At the r2SCAN+rVV10//rev-vdW-DF2 level, the reaction TiI4* + H* → TiI3* + HI* on Si-terminated TiSi(210) (axes b < c < a) (remark: the same calculation in rev-vdW-DF2 missed its lab check; probably too high; no saddle, and the path may rise further) shows a ΔE_max of the proposed path vs. separately adsorbed reactants of 1.99 eV.
At the r2SCAN+rVV10//rev-vdW-DF2 level, ScCl3* + H* -> ScCl2* + HCl* on Al/Sc-terminated Al3Sc (111) (remark: the same calculation in rev-vdW-DF2 missed its lab check; no saddle, and the path may rise further) shows a ΔE_max of the proposed path vs. separately adsorbed reactants of 2.59 eV.
According to optB88-vdW//rev-vdW-DF2, the reaction Al(N(CH3)2)3* + Co(tmeda)Cl2* → Al(N(CH3)2)3Cl* + Co(tmeda)Cl* on Al/Co-terminated CoAl(110) (tmeda: tetramethylethylenediamine) (remark: the same calculation in rev-vdW-DF2 missed its lab check; close to its periodic image, so may depend on the cell's size; the barrier may be far too high, as the path may not begin at the reactant's lowest pose; no saddle, as the path falls straight to the products) has a ΔE_max of the proposed path vs. separately adsorbed reactants of 0.87 eV.
According to r2SCAN+rVV10//rev-vdW-DF2, acac* + HCOOH* → Hacac* + HCOO* on Cu(111) (Hacac: acetylacetone (enol), acac: acetylacetonate) (remark: the same calculation in rev-vdW-DF2 missed its lab check; no saddle, as the path falls straight to the products; the top lies below the separated reactants or products) has a ΔE_max of the proposed path vs. separately adsorbed reactants of -0.09 eV.
According to rev-vdW-DF2, the step in which surface-bound Al(CH3CH(CH2)CH3)2 and TiI4 react to leave Al(CH3CH(CH2)CH3)2I and TiI3 bound to the aluminum-terminated (110) face of gamma-TiAl (remark: this method missed its lab check; an adsorbed state has a lower form, perhaps behind a barrier; the program warned about an electronic state; close to its periodic image, so may depend on the cell's size; a lower minimum lies just before the saddle; no saddle was found on the path; the top lies below the separated reactants or products) has a ΔE_max of the proposed path vs. separately adsorbed reactants of -1.44 eV.
According to RPBE//rev-vdW-DF2, AlI + H → Al + HI (all species adsorbed on Mo(321)) (remark: no saddle, and the path may rise further; the top lies below the separated reactants or products) has a ΔE_max of the proposed path vs. separately adsorbed reactants of 1.88 eV.
According to rev-vdW-DF2, the reaction of adsorbed Al(CH3)3 with adsorbed WF6 to form adsorbed Al(CH3)3F and WF5 on W(110) (remark: this method missed its lab check; an adsorbed state has a lower form, perhaps behind a barrier; no saddle, as the path falls straight to the products; further bonds break past the saddle; the top lies below the separated reactants or products) has a ΔE_max of the proposed path vs. separately adsorbed reactants of -0.75 eV.
According to optB88-vdW//rev-vdW-DF2, the reaction Hf(N(CH3)2)2* + H* → Hf(N(CH3)2)* + HN(CH3)2* on Si-terminated HfSi(210) (axes b < c < a) (remark: the same calculation in rev-vdW-DF2 missed its lab check; a lower minimum lies just before the saddle; no saddle was found on the path) has a ΔE_max of the proposed path vs. separately adsorbed reactants of 1.22 eV.
According to RPBE//rev-vdW-DF2, NH3* + Br* -> NH2* + HBr* on N/Ti-terminated TiN (100) (remark: freeing the products takes more than this barrier; a lower minimum lies just before the saddle; no saddle was found on the path; a reactant or product has no intact minimum) has a ΔE_max of the proposed path vs. separately adsorbed reactants of 1.96 eV.
At the r2SCAN+rVV10//rev-vdW-DF2 level, the reaction Co(EtCp)2* + O* → Co(cyclo[C(CHCH3)CHCHCHCH])(EtCp)* + OH* on Co(0001) (remark: the same calculation in rev-vdW-DF2 missed its lab check; no saddle, and the path may rise further) shows a ΔE_max of the proposed path vs. separately adsorbed reactants of 0.78 eV.
According to optB88-vdW//rev-vdW-DF2, *Al(CH3)2 + *RuCl2(CO)3 → *Al(CH3)2Cl + *RuCl(CO)3 on Al-terminated RuAl(100) (remark: the same calculation in rev-vdW-DF2 missed its lab check; close to its periodic image, so may depend on the cell's size; no saddle, as the path falls straight to the products; the top lies below the separated reactants or products) has a ΔE_max of the proposed path vs. separately adsorbed reactants of -0.11 eV.
According to RPBE//rev-vdW-DF2, the surface reaction Mo(NH2)I(ads) + H(ads) → Mo(NH2)(ads) + HI(ads) on Mo/N-terminated β-Mo2N(001) (remark: the program warned about an electronic state; a much lower path may exist; no saddle, and the path may rise further) has a ΔE_max of the proposed path vs. separately adsorbed reactants of 3.21 eV.